Simulation summary

r²SCAN+rVV10 on r²SCAN geometries gives brittle cleavage parallel to the (211) crystallographic plane of SrF₂ in Fm3̄m, No. 225 (fluorite-type structure, cut between atomic planes 1.18 Å apart, with Sr and F outermost on both sides) (remark: not checked against measurements) an ideal work of separation W_sep to create two unrelaxed surfaces of 2.63 J/m^2 and a peak cohesive stress in unrelaxed cleavage, approximated by the stress at r2SCAN's peak-stress opening of 12.9 GPa.